First-principles data

At the CHGNet 0.3.0 (machine-learned potential) level, ZrP2 (zirconium diphosphide) (P6/mmm) (constrained to the ZrGa2 lattice) (remark: doubtful: it relaxed to a cell whose proportions differ from the given one's by over 8%) shows a lowest zone-center optical phonon frequency (negative if imaginary) of -196.2 1/cm.

According to PET-OMat-S (machine-learned potential), LiYS2 (R3m) has a lowest zone-center optical phonon frequency (negative if imaginary) of 105.1 1/cm.

At the TPSS level, CaScGe2 (Amm2) shows an average DOS within approximately ±0.2 eV of the Fermi level of 0.599 states/eV per atom and an average Fermi velocity of 3.706 10⁵ m/s.

According to r2SCAN, Mg2BeBN3 (P63/mmc) has a density of 2.435 g/cc, a ⟨d_NN⟩ of 1.677 Å, a lattice parameter a of 3.228 Å, a cell length c of 16.70 Å and an average nearest-neighbor distance at the 3-coordinate Be site of 1.863 Å.

At the HSE06 level, Cu3TaS3Te (R3m) (under +1.12% shear between [0001] and [1-100]) shows a lowest zone-center optical phonon frequency (negative if imaginary) of 75.11 1/cm.

According to PET-OMat-S (machine-learned potential), InGa2P2As (I-4m2) has a V/N of 23.6 Å3/atom.

According to r2SCAN, YAlO2S (P4mm) has a lowest zone-center optical phonon frequency (negative if imaginary) of 207.9 1/cm.

At the r²SCAN+SOC level, La2PdCu (P4/mmm) shows an average DOS within approximately ±0.2 eV of the Fermi level of 0.854 states/eV per atom and an average Fermi velocity of 4.401 10⁵ m/s.